Computed values

With DFT (r2SCAN), we obtain for triclinic TaNb₃Mn₈ in P1, no. 1 an energy above hull of 28 meV/atom.
With r2SCAN+rVV10, we obtain for triclinic HgGaCl in P1̄, no. 2 an energy above hull of 123 meV/atom, a states at Fermi level of 0.06 per eV per atom and an unenhanced Sommerfeld coefficient of 0.45 mJ/(mol K²).
Calculations on Tb3Al in Pm-3m with DFT (r2SCAN) yield an energy above hull of 29 meV/atom.
Calculations on orthorhombic Tl₂SnTeSe₅ in Cmc2₁, no. 36 with r2SCAN+rVV10 yield an energy above hull of 11 meV/atom.
With r2SCAN+U+rVV10, we obtain for V2OF7 in Cm an energy above hull of 74 meV/atom.
With DFT (r2SCAN), we obtain for trigonal In₆GaSn₂ in P3̄m1, no. 164 an energy above hull of 125 meV/atom.
With DFT (r2SCAN), we obtain for cubic SmZn in Pm3̄m, no. 221 an energy above hull of 0.0 meV/atom.
Calculations on rhombohedral Ca₃CoFeO₆ in R3̄c, no. 167 with r2SCAN+U yield an energy above hull of 0.0 meV/atom and a density of 4.45 g/cm³.